Al5CuW2 [No. 123] / r²SCAN, from the Fermi surface / average plasma frequency ωp: 2.06 eV
ZnLiCl3 [No. 36] / r²SCAN / total magnetic moment per atom: 0.00 μB/atom
ThPSe [No. 129] / r²SCAN / formation energy per atom: -1.64 eV atom⁻¹
sodium niobate (NaNbO3) [No. 33] / HSE06 / calculated band gap: 3.88 eV [observed: NaNbO3 (Pbcm): band gap 3.4 eV (approximate typical value)]
HfAu3Te4 [No. 12] / r²SCAN / formation energy per atom: -0.29 eV atom⁻¹
AlGeP [No. 156] / HSE06 / calculated minimum direct band gap: 1.78 eV / calculated band gap with SOC: 1.17 eV
CdMg2O3 [No. 71] / HSE06 / calculated minimum direct band gap: 4.20 eV / calculated band gap with SOC: 3.29 eV / mass density: 5.42 g cm⁻³ / energy relative to competing phases: 81 meV atom⁻¹
GaTcSi [No. 139] / r²SCAN / G: 86 GPa / Young modulus: 219 GPa